Computed values

With r2SCAN+rVV10, we obtain for Cr3TiTe8 [P-3m1] a V/N of 26.4 A^3/atom.